{"compound": "bare, unpassivated (101̄0) AlN", "system": "surface Al atom (bonded to 3 N, and to O of the adsorbate; 0.1 Å above the adsorbate-free surface's top heavy atom) beside the adsorbed product of the step MoO2Cl2 → MoO2Cl* + Cl*, adsorption density 1.08 nm⁻²", "method": "r2SCAN+rVV10", "remark": "the product may have lower forms", "shortest Al-N bond distance [Å]": 1.87, "length of the longest aluminum–nitrogen bond [Å]": 1.93, "interatomic distance of the Al-O bond (substrate to adsorbate) [Å]": 1.76}